According to HSE06, Cr2ZrTi2CP4 in Imm2 has a theoretical band gap of 0.00 eV.
According to HSE06, Al4InGaP4As2 in Cm (+4.5% uniaxial strain along [001]) has a theoretical band gap of 1.91 eV.
According to GW (G₀W₀@r2SCAN), Ga2AlPS3 in Cm has a theoretical band gap of 2.67 eV.
At the mBJ level, C4H20B4Cl2N2O6 in P-1 (+0.8% uniaxial strain along [010]) shows a theoretical band gap of 6.16 eV.
At the LC-ωPBE level, C9H5N in P-1 (+1.5% biaxial strain in the (001) plane) shows a theoretical band gap of 9.09 eV.
According to PBEsol, MgHf4TiNi6 in Imm2 (-0.5% biaxial strain in the (001) plane) has a theoretical band gap of 0.00 eV.
According to r2SCAN, Sc2Fe7 in C2/m has a theoretical band gap of 0.00 eV.
According to r2SCAN+rVV10, Sc4Se in Cmce has a theoretical band gap of 0.00 eV.
According to LDA, InPbSb in Cm has a theoretical band gap of 0.00 eV.
According to HSE06, CsKI2O6 in Pm has a theoretical band gap of 4.21 eV.
At the HSE06 level, Cu3BiO4 in I-42m shows a theoretical band gap of 0.00 eV.
According to PBEsol, K2BaPtO4 in I-4m2 (-1% biaxial strain in the (001) plane) has a theoretical band gap of 0.00 eV.
According to PBEsol, Bi3Sb2Te2 in C2/m has a theoretical band gap of 0.00 eV.
According to HSE06, CoSbSe4 in C2/m has a theoretical band gap of 0.00 eV.
According to HSE06, MnRu2Sb in Fm-3m has a theoretical band gap of 0.00 eV.
According to PBEsol+DMFT, Co2B in I4/mcm (-1% uniaxial strain along [110]) has a theoretical band gap of 0.00 eV. Measurements on unstrained Co2B (I4/mcm) find a band gap of 0 eV (a metal, no gap).
According to HISS, VTeS in P2/m (spins ferromagnetic) has a theoretical band gap of 0.00 eV.
According to r2SCAN+SOC, NbHfPt2S8 in C2/m has a theoretical band gap of 0.00 eV.
At the HISS level, RbRaF6 in Pm-3 shows a theoretical band gap of 0.00 eV.
According to HISS, FeBr3 in R-3 (at 0.5 GPa) has a theoretical band gap of 3.04 eV.
At the PBEsol+SOC level, TaCo2Al in Fm-3m (+1% biaxial strain in the (001) plane) shows a theoretical band gap of 0.00 eV.
According to HSE06, KPH in P1 (-1.5% uniaxial strain along [100]) has a theoretical band gap of 2.72 eV.
At the HSE06+D3(BJ) level, ZrSn2S2Te2Se2 in C2/m shows a theoretical band gap of 0.00 eV.
At the mTASK level, Ba2NiP2 in I4/mmm shows a theoretical band gap of 0.52 eV.
At the LC-ωPBE level, NaInHfF6 in P312 (+2% biaxial strain in the (10-10) plane) shows a theoretical band gap of 10.65 eV.
At the LDA+U level, IrPd2AgO6 in R3 shows a theoretical band gap of 0.00 eV.
According to PBE0, NaYSSe in R3m has a theoretical band gap of 3.59 eV.
According to WC, NaSO4 in P-1 has a theoretical band gap of 4.29 eV.
According to HSE06, TaTiMoPd in P4mm (+4.5% shear strain between [100] and [001]) has a theoretical band gap of 0.00 eV.
At the HSE06 level, MnFeCo3PtNi2 in P2/m (+1.2% biaxial strain in the (001) plane) shows a theoretical band gap of 0.00 eV.
According to HSE06, Al2Ti2O7 in C2/c (at 6 GPa) has a theoretical band gap of 5.11 eV.
At the PBEsol+D3(BJ) level, Mg3Bi2S2Cl8 in C2/m shows a theoretical band gap of 1.89 eV.